Compound  Symmetry  Method  Remark  ΔE_mix vs. Fd-3m Mg2VO4 and Fd-3m Zn2VO4 [meV/atom]
MgO4VZn  Imma  GGA-PBEsol  doubtful: the cell and its end members may not have kept one structure  -6.805